Al3Zr (space group I4/mmm), D023 structure / PBEsol on rescaled r2SCAN geometries (remark: not checked against measurements) / ballistic conductance per cross-sectional area of the bulk crystal for [1-10] transport at room temperature 0.435 ×10¹⁵ S/m²
OsSi (space group Pm-3m) / RPBE on rescaled r2SCAN geometries (remark: not checked against measurements) / ballistic conductance per cross-sectional area of the bulk crystal for [010] transport at room temperature 0.456 ×10¹⁵ S/m²
Os2Al3 intermetallic (space group No. 139) / RPBE on rescaled r2SCAN geometries (remark: not checked against measurements) / ballistic conductance per cross-sectional area of the bulk crystal for [1-10] transport at room temperature 0.557 ×10¹⁵ S/m²
zirconium disilicide (space group No. 63) / PBEsol on rescaled r2SCAN geometries (remark: not checked against measurements) / ballistic conductance per cross-sectional area of the bulk crystal for [1-10] transport at room temperature 0.242 ×10¹⁵ S/m²
Pt2Al3 (space group P-3m1) / RPBE on rescaled r2SCAN geometries (remark: not checked against measurements) / ballistic conductance per cross-sectional area of the bulk crystal for [1-210] transport at room temperature 0.474 ×10¹⁵ S/m²
tantalum nitride (space group No. 225) / PBEsol on rescaled r2SCAN geometries (remark: not checked against measurements) / ballistic conductance per cross-sectional area of the bulk crystal for [011] transport at room temperature 1.67 ×10¹⁵ S/m²
Al3Hf intermetallic (space group No. 139), D022 structure / PBEsol + non-self-consistent spin-orbit coupling on rescaled r2SCAN geometries (remark: not checked against measurements) / ballistic conductance per cross-sectional area of the bulk crystal for [11-1] transport at room temperature 0.480 ×10¹⁵ S/m²
TaC (space group Fm-3m) / RPBE on rescaled r2SCAN geometries (remark: not checked against measurements) / ballistic conductance per cross-sectional area of the bulk crystal for [111] transport at room temperature 1.12 ×10¹⁵ S/m²